DFT results

According to r2SCAN+rVV10, Sc single atom on a free-standing 1H-MoSe2 monolayer with a single O-for-Se substitution in the top Se layer (at the preferred binding site) has a shortest Sc-Mo distance of 2.67 Å.